First-principles data

When Mo(CO)6 adsorbed on a-Ta₂O₅ (4.7 OH/nm²) (lateral cell area 1.27 nm², under 10 Pa of gas) is calculated with transition-state theory on rev-vdW-DF2//r2SCAN+rVV10 (remark: not checked against measurements; one patch of a glass that a learned potential made; the slab has a lower form), the log10 of the equilibrium site occupancy (fraction of sites) by the intact molecule at 250 °C, neglecting reactions is -8.3.

We ran transition-state theory on rev-vdW-DF2//r2SCAN+rVV10 on WCl5 adsorbed on a full inhibitor layer of bis(dimethylamino)dimethylsilane (bound by SiMe2(NMe2)2 + H* → SiC4H12N* + C2H7N; 2.1 per nm²), less one molecule per cell, on a-SiO₂ (4.1 OH/nm²) (lateral cell area 1.45 nm², under 10 Pa of gas) (remark: not checked against measurements; a better pose may have been missed; one patch of a glass that a learned potential made; the reference layer relaxed to a lower form; the slab has a lower form; with estimated vibrations) and found that its log10 of the equilibrium site occupancy (fraction of sites) by the intact molecule at 400 °C, neglecting reactions is -7.9.

When tricarbonyl(trimethylenemethane)ruthenium adsorbed on a full inhibitor layer of N,N-dimethylaniline (bound by PhNMe2 → C8H10N* + ½ H2; 1.9 per nm²), less one molecule per cell, on clean Ru(0001) (lateral cell area 1.57 nm², under 10 Pa of gas) is calculated with transition-state theory on optB88-vdW//r2SCAN+rVV10 (remark: not checked against measurements; with estimated vibrations), the log10 of the equilibrium site occupancy (fraction of sites) by the intact molecule at 250 °C, neglecting reactions is -6.4.

We ran transition-state theory on rev-vdW-DF2//r2SCAN+rVV10 on (1-ethyl-1,4-cyclohexadiene)(ethylbenzene)ruthenium adsorbed on a full inhibitor layer of acetic acid (bound by AcOH + NH2* → C2H3O2* + NH3; 4.3 per nm²), less one molecule per cell, on a-Si₃N₄ slab terminated by NH₂ (4.3 nm⁻²) and NH (4.3 nm⁻²) (lateral cell area 1.16 nm², under 10 Pa of gas) (remark: not checked against measurements; crowded by its periodic images; one patch of a glass that a learned potential made; the slab has a lower form; with estimated vibrations) and found that its log10 of the equilibrium site occupancy (fraction of sites) by the intact molecule at 250 °C, neglecting reactions is -7.7.

We ran transition-state theory on optB88-vdW//r2SCAN+rVV10 on MoCl5 adsorbed on a full inhibitor layer of bis(dimethylamino)dimethylsilane (bound by SiMe2(NMe2)2 → SiC4H12N* + C2H6N*; 1.1 per nm²) on bare TiN(100) surface (lateral cell area 1.78 nm², under 10 Pa of gas) (remark: not checked against measurements; with estimated vibrations) and found that its log10 of the equilibrium site occupancy (fraction of sites) by the intact molecule at 400 °C, neglecting reactions is 0.0.

We ran transition-state theory on rev-vdW-DF2//r2SCAN+rVV10 on Hf(NO3)4 adsorbed on amorphous MoO₃ with 4.1 × 10¹⁴ OH/cm² (model of Mo native oxide) (lateral cell area 1.46 nm², under 10 Pa of gas) (remark: not checked against measurements; one patch of a glass that a learned potential made) and found that its log10 of the equilibrium site occupancy (fraction of sites) by the intact molecule at 250 °C, neglecting reactions is -7.3.

We ran transition-state theory on r2SCAN+rVV10 on 3-hexyne adsorbed on (0001) surface of wurtzite CoO bearing 5.7 bridging OH groups per square nanometre, representing cobalt native oxide (lateral cell area 1.40 nm², under 10 Pa of gas) (remark: not checked against measurements) and found that its log10 of the equilibrium site occupancy (fraction of sites) by the intact molecule at 250 °C, neglecting reactions is -6.1.

We ran transition-state theory on optB88-vdW//r2SCAN+rVV10 on methoxo(methyl)bis(methylcyclopentadienyl)hafnium adsorbed on OH-terminated a-WO₃ (4.1 OH/nm²) as a model for tungsten native oxide (lateral cell area 1.46 nm², under 10 Pa of gas) (remark: not checked against measurements; one patch of a glass that a learned potential made) and found that its log10 of the equilibrium site occupancy (fraction of sites) by the intact molecule at 250 °C, neglecting reactions is -3.7.

We ran transition-state theory on r2SCAN+rVV10 on methylsilane adsorbed on a-Al₂O₃ (7.2 OH/nm²) (lateral cell area 1.11 nm², under 10 Pa of gas) (remark: not checked against measurements; includes a surface proton's move; one patch of a glass that a learned potential made; the slab has a lower form) and found that its log10 of the equilibrium site occupancy (fraction of sites) by the intact molecule at 250 °C, neglecting reactions is -7.1.

When tetrakis(dimethylamido)hafnium adsorbed on a full inhibitor layer of aniline (bound by aniline + OH* → C6H6N* + H2O; 2.3 per nm²), less one molecule per cell, on hydroxylated monoclinic ZrO2(-111), with 4.5 bridging OH per nm² (1.33 nm² cell, gas at 10 Pa) is calculated with transition-state theory on HSE06-D3(BJ)//r2SCAN+rVV10 (remark: not checked against measurements; with estimated vibrations), the log10 of the equilibrium site occupancy (fraction of sites) by the intact molecule at 250 °C, neglecting reactions is -3.0.

We ran transition-state theory on HSE06-D3(BJ)//r2SCAN+rVV10 on tetrakis(dimethylamido)hafnium adsorbed on a full inhibitor layer of methoxytrimethylsilane (bound by SiMe3(OMe) + H* → SiC3H9* + CH4O; 2.5 per nm²) on a-HfO₂ (6.7 OH/nm²) (lateral cell area 1.19 nm², under 10 Pa of gas) (remark: not checked against measurements; one patch of a glass that a learned potential made; with estimated vibrations) and found that its log10 of the equilibrium site occupancy (fraction of sites) by the intact molecule at 250 °C, neglecting reactions is -6.3.

We ran transition-state theory on rev-vdW-DF2//r2SCAN+rVV10 on HfI4 adsorbed on a full inhibitor layer of acetylacetone (enol) (bound by Hacac → C5H7O2* + ½ H2; 2.7 per nm²), less one molecule per cell, on clean Cu(111) (lateral cell area 1.48 nm², under 10 Pa of gas) (remark: not checked against measurements; the inhibitors move aside, over an unknown barrier; with estimated vibrations) and found that its log10 of the equilibrium site occupancy (fraction of sites) by the intact molecule at 250 °C, neglecting reactions is 0.0.

We ran transition-state theory on rev-vdW-DF2//r2SCAN+rVV10 on MoCl5 adsorbed on a full inhibitor layer of C6H6 (bound by C6H6 → C6H5* + ½ H2; 2.6 per nm²), less one molecule per cell, on clean Mo(110) (lateral cell area 1.54 nm², under 10 Pa of gas) (remark: not checked against measurements; its electronic state is in doubt; with estimated vibrations) and found that its log10 of the equilibrium site occupancy (fraction of sites) by the intact molecule at 400 °C, neglecting reactions is 0.0.

We ran transition-state theory on rev-vdW-DF2//r2SCAN+rVV10 on Mo(CO)6 adsorbed on a full inhibitor layer of ethanethiol (bound by EtSH → C2H5S* + ½ H2; 6.1 per nm²) on clean W(110) (lateral cell area 1.48 nm², under 10 Pa of gas) (remark: not checked against measurements; with estimated vibrations) and found that its log10 of the equilibrium site occupancy (fraction of sites) by the intact molecule at 250 °C, neglecting reactions is -10.9.

We ran transition-state theory on optB88-vdW//r2SCAN+rVV10 on MoCl5 adsorbed on a full inhibitor layer of trimethoxy(propyl)silane (bound by Si(nPr)(OMe)3 → SiC6H15O3* + ½ H2; 1.8 per nm²) on clean Pt(111) (lateral cell area 1.67 nm², under 10 Pa of gas) (remark: not checked against measurements; it binds more strongly between the inhibitors; the adsorbed precursor is ionized, so this holds only at about one per cell; with estimated vibrations) and found that its log10 of the equilibrium site occupancy (fraction of sites) by the intact molecule at 400 °C, neglecting reactions is -3.7.

When AsH3 adsorbed on bare Ge(100), with buckled dimers (p(2×2)) (1.28 nm² cell, gas at 10 Pa) is calculated with transition-state theory on rev-vdW-DF2//r2SCAN+rVV10 (remark: this method missed its lab check on desorption), the log10 of the equilibrium site occupancy (fraction of sites) by the intact molecule at 250 °C, neglecting reactions is -6.0.